Q: What does r²SCAN give for CsPb2SnO6 (space group C2/m)?
A: The volume is 21.3 Å³/atom.

Task: estimate the GGA-PBE result for Be4BO4N (space group R3m).
Answer: density 3.06 g/cm³, energy above competing phases 79 meV/atom and cohesive energy 6.26 eV/atom

Task: estimate the r²SCAN+rVV10 result for Ba2CuPdO4 (space group Pmma).
Answer: net moment 0.00 μB/atom

Q: What does r²SCAN give for Li3Ni4CoO8 (space group C2/m)?
A: The calculated band gap is 0.00 eV.

Q: What does r²SCAN+rVV10 give for IrSbSe (space group Pca21)?
A: The net moment is 0.00 μB/atom.

Task: estimate the r²SCAN result for TaNiIr2 (space group Cmcm).
Answer: density 18.42 g/cm³, energy above competing phases 33 meV/atom, cohesive energy 7.30 eV/atom and states at Fermi level 0.51 per eV per atom

Task: estimate the TASK result for Cs2AuBi (space group Cmcm).
Answer: calculated excess of the least direct gap over the band gap in TASK 0.12 eV

Q: What does r²SCAN give for Pt3Au2Ga6Al4 (space group I4/mmm)?
A: The net moment is 0.00 μB/atom.